Calculated properties

gas-phase dissociative ionization e⁻ + S(OtBu)2 → S(OtBu) + OtBu⁺ (rearranged) + 2 e⁻ / B2GP-PLYP-D3(BJ)//ωB97X-D3(BJ) (remark: not checked against measurements) / E_th (thermochemical, 0 K): 8.55 eV
gas-phase dissociative electron capture by InCl₂(CF3COCHCOCF3) yielding CF3COCHCOCF3⁻ and neutral InCl₂, hfac: hexafluoroacetylacetonato / ωB97M-V//ωB97X-D3(BJ) (remark: not checked against measurements) / E_th (thermochemical, 0 K): -0.22 eV
gas-phase ion-pair formation e⁻ + BMe2(CH2SiMe3) → BMe(CH2SiMe3)⁺ + CH3⁻ + e⁻ / r2SCAN-D4//ωB97X-D3(BJ) (remark: not checked against measurements) / E_th (thermochemical, 0 K): 9.70 eV
gas-phase dissociative ionization e⁻ + ZnCl2(OMe2) → ZnCl(OMe2)⁺ + Cl + 2 e⁻ / CCSD(T)//ωB97X-D3(BJ) (remark: not checked against measurements) / E_th (thermochemical, 0 K): 10.91 eV